{"compound": "coesite (silicon(IV) oxide)", "space_group": "C2/c, #15", "method": "r²SCAN", "shear modulus [GPa]": 62, "Young's modulus [GPa]": 156, "expt.": "shear modulus 61.6 GPa (coesite, 298 K, isotropic aggregate), Young's modulus 157.06 GPa (coesite, 298 K, isotropic aggregate average from single-crystal elastic constants)"}
{"compound": "Fe5Sb4", "space_group": "Imm2, #44", "method": "r²SCAN", "volume [Å³ per atom]": 17}
{"compound": "Na2LiAlH6", "space_group": "Fm-3m", "method": "the RPA on a reaction (on r2SCAN's orbitals)", "energy to give off H2 by the RPA [eV per molecule]": 0.67}
{"compound": "Ni4SrO8(01-18) slab", "space_group": "R-3m, #166", "method": "r2SCAN+U", "surface energy [J/m²]": 0.9}
{"compound": "ferric antimonate", "space_group": "Cmmm, #65", "method": "HSE", "energy of formation [eV per atom]": -1.6}
{"compound": "CdVO3", "space_group": "Pnma", "system": "(100) surface", "method": "r²SCAN", "surface energy [J/m²]": 0.8}
{"compound": "Hf5AgSn3", "space_group": "P63/mcm", "method": "r²SCAN", "shear modulus [GPa]": 61, "Young's modulus [GPa]": 157}
{"compound": "potassium pentafluorotellurate(IV)", "space_group": "Pbcm, #57", "method": "r²SCAN", "density [g/cm³]": 3.58, "energy above competing phases [meV/atom]": -42, "cohesive energy [eV/atom]": 3.65, "expt.": "density 3.55 g/cm³ (pycnometry in perfluorotetralin)"}